- monoclinic UB$_{2}$O$_{6}$ in C2, no. 5, ultrathin sheet, number of layers: 3: r2SCAN+D3(BJ) mean distance to the nearest neighbour 1.484 Å, height between the outermost atoms 12.20 Å, mean spacing of the layers 4.358 Å
- monoclinic Ni$_{5}$Cu$_{6}$ in C2/m, no. 12, (100) face, film thickness 12.2 Å: r2SCAN+rVV10 work function 4.67 eV
- trigonal PtAg$_{2}$ in P$\bar{3}$m1, no. 164, (10$\bar{1}$1) face, film thickness 9.2 Å: r2SCAN+SOC (remark: doubtful: it includes the strain energy of another functional's geometry) surface energy 1.47 J/m2
- tetragonal CdCoOS in P4/nmm, no. 129: CHGNet 0.3.0 (machine-learned potential) volume 17.3 Å³/atom
- rhombohedral SrB$_{2}$MnO$_{6}$ in R$\bar{3}$, no. 148, neutral Mn$_\text{i}$ center, 40-atom simulation cell: DFT-r2SCAN net spin moment of the cell 19 μB, largest spin moment on one atom 4.147 μB
- ScAs, (001) film, about 14 Å thick: DFT-PBEsol calculated band gap 0.00 eV
- tetragonal In$_{2}$GaTe$_{3}$ in I4/mmm, no. 139, (110) face, film thickness 12.1 Å: DFT-r2SCAN (remark: doubtful) density of states within about 0.2 eV of the Fermi level 0.377 states/eV per atom
- hexagonal MgCN$_{2}$ in P6$_{3}$/mmc, no. 194, Au$_\text{Mg}$ center, site fraction 1/18: DFT (LDA) net spin moment of the cell 0.996 μB, largest spin moment on one atom 0.361 μB
- In2Al3As4Sb in I-4m2, S substituting for As (site 2 of 2), 1 in 12: r2SCAN+D3(BJ) (remark: doubtful: it includes the strain energy of another functional's geometry) substitution energy 0.35 eV
- monoclinic CdCu2GeSeS3 in Cm: MACE-MPA-0 (machine-learned potential) energy of formation -0.40 eV/atom
- Mn3FeB4 in Pm: DFT-PBEsol net moment 0.85 μB/atom
- trigonal KNaCu$_{2}$Te$_{2}$ in P$\bar{3}$m1, no. 164, (11$\bar{2}$0) face, film thickness 8.8 Å: SCAN+rVV10 ionization energy 4.33 eV
- monoclinic Rb$_{2}$PbGe$_{2}$Se$_{4}$ in C2/m, no. 12: DFT-r2SCAN (remark: doubtful) hole mass (harmonic mean over directions) 0.531 m_e
- hexagonal BaPd$_{2}$Al$_{9}$ in P6/mmm, no. 191: DFT (LDA) density of states within about 0.4 eV of the Fermi level 0.351 states/eV per atom
- monoclinic Na$_{7}$PbLi$_{8}$S$_{8}$ in Cm, no. 8, dopants far apart: DFT-HSE06 calculated widest gap near the Fermi level 2.137 eV, calculated gap between filled and empty levels 1.118 eV, interaction energy of the pair (negative for attraction) -0.159 eV
- hexagonal Ti$_{2}$Nb$_{3}$Ge$_{3}$ in P6$_{3}$/mcm, no. 193, vanadium incorporated on the Ti sublattice, site fraction 1/8: DFT-r2SCAN (remark: doubtful: the cells may differ in a second way, such as a distortion that only some of them made, so their differences needn't come from the stated change) lattice constant c 5.166 Å, change in volume per atom -0.486 %
- Mg3Nb6O11 in P-3m1, Zn substituting for Mg (4-fold site), 1 in 6: r2SCAN+rVV10 substitution energy 2.58 eV
- hexagonal Au$_{7}$Cu$_{2}$ in P$\bar{6}$2m, no. 189, Hg$_\text{Au}$ center (12-fold site), site fraction 1/21: r2SCAN+rVV10 density of states within about 0.4 eV of the Fermi level 0.291 states/eV per atom
- rhombohedral MgPb$_{3}$S$_{2}$Se$_{2}$ in R3m, no. 160, Bi$_\text{Pb}$ center (next to 6 S), site fraction 1/12: PET-MAD-S 1.6 (machine-learned potential) substitution energy 1.15 eV
- orthorhombic Cs$_{4}$Au$_{2}$AsBi in Amm2, no. 38, neutral V$_\text{As}$ center, 32-site supercell, all Δμ = 0 relative to the elemental phases: MACE-MPA-0+D3(BJ) (machine-learned potential) defect formation energy 1.81 eV
- HfV8W3 in P3m1: DFT-PBEsol density of states within about 0.4 eV of the Fermi level 0.723 states/eV per atom
- hexagonal LaPt$_{3}$Al$_{2}$ in P6/mmm, no. 191: TM density of states within about 0.4 eV of the Fermi level 0.398 states/eV per atom
- IrAg2Zn8 in Immm, (010) surface, 10.1 Å film: DFT-PBEsol work function 4.48 eV
- tetragonal MgMnSn in P4/nmm, no. 129: DFT (LDA) density of states within about 0.4 eV of the Fermi level 0.805 states/eV per atom, spin polarisation near the Fermi level -26.31 %, largest spin moment on one atom 3.059 μB